| Crystal | Space group | Functional | Result |
|---|---|---|---|
| LaNi2In5 | Immm | r2SCAN meta-GGA | CIE 1976 lightness 78; CIE 1976 a* coordinate 4; color parameter b* -3; C* (CIELAB color) 5 |
| Ta4SiC2 | #63 | r2SCAN meta-GGA | plasma energy 3.03 eV; vF,rms 3.94 ×10⁵ m/s; ρλ 22.5 ×10⁻¹⁶ Ω m²; smallest principal plasma frequency 2.90 eV; maximum Drude plasma frequency 3.28 eV; ρ × λ (best axis) 19.4 ×10⁻¹⁶ Ω m² |
| Ba2MgAg4Ge3 | #115 | r2SCAN meta-GGA | plasma energy 3.83 eV; vF,rms 5.86 ×10⁵ m/s; ρλ 21.0 ×10⁻¹⁶ Ω m²; smallest principal plasma frequency 2.87 eV; maximum Drude plasma frequency 4.22 eV; ρ × λ (best axis) 17.6 ×10⁻¹⁶ Ω m² |
| MnSc2HfS6 | #146 | HSE06 hybrid DFT | computed bandgap energy 2.45 eV |
| BaLa2Zn3 | #123 | r2SCAN meta-GGA | average Bader volume of Ba 30.2 Å³; average Bader volume of La 26.1 Å³; average Bader volume of Zn 29.8 Å³ |
| Sr3ScIn12 | #123 | r2SCAN meta-GGA | Bader partial charge averaged over Sr sites 1.25 e; Bader partial charge averaged over Sc sites 1.38 e; Bader partial charge averaged over In sites -0.43 e |
| RbLaSe2 | #166 | r2SCAN+rVV10 | absolute value of the nuclear quadrupole coupling constant of lanthanum 21.7 MHz; highest La NQR frequency 4.65 MHz; Vzz at the Se nucleus 0.54 ×10²¹ V/m²; η of the EFG at Se 0.00 |
| h-Fe3O4 | #63 | r2SCAN+U | separation of the two highest valence bands in the VBM spin channel 0.00 eV |
| Sc3RuRh2Al3 | P-62m | r2SCAN meta-GGA | Bader partial charge averaged over Sc sites 1.54 e; Bader partial charge averaged over Ru sites -3.24 e; Bader partial charge averaged over Rh sites -2.41 e; Bader partial charge averaged over Al sites 1.14 e |
| Sc2Ag2C | #166 | r2SCAN meta-GGA | Bader partial charge averaged over Sc sites 1.63 e; Bader partial charge averaged over Ag sites -0.52 e; Bader partial charge averaged over C sites -2.22 e |
| CaYAgS3 | Cmcm | r2SCAN shifted to the HSE06 gap | refractive index in the long-wavelength limit 2.46; high-frequency dielectric constant ε∞ 6.03; n(589 nm) 2.61; long-wavelength Δn 0.041; birefringence at a wavelength of 589 nm 0.045; Abbe number Vd 12 |
| KBiTiO4 | #14 | r2SCAN meta-GGA | absolute value of the nuclear quadrupole coupling constant of bismuth 337 MHz; highest Bi NQR frequency 55.7 MHz; Vzz at the Ti nucleus 2.43 ×10²¹ V/m²; η of the EFG at Ti 0.55; absolute value of the nuclear quadrupole coupling constant of titanium 14.5 MHz; highest Ti NQR frequency 3.02 MHz |
| Cs2AgErCl6 | #225 | r2SCAN+rVV10 | highest Cl NQR frequency 5.70 MHz |
| HfRhAu2 | Cmcm | r2SCAN meta-GGA | absorption cross section per unit volume of a small sphere in water from 400 to 700 nm 9.8 μm²/μm³; absorption cross section per unit volume of a small sphere in water from 700 to 1350 nm 4.0 μm²/μm³ |
| GdCo2SiC | #63 | r2SCAN meta-GGA | shortest Co–C bond length 1.75 Å; shortest Co–Si bond length 2.35 Å; shortest Gd–C bond length 2.57 Å |
| TiGaAl2 | I4/mmm | r2SCAN meta-GGA | interband ε2 at 0.5 eV 22; interband ε2 at 0.75 eV 14; interband ε2 at 1 eV 11; interband ε2 at 1.25 eV 12; interband ε2 at 1.5 eV 19; interband ε2 at 2 eV 21 |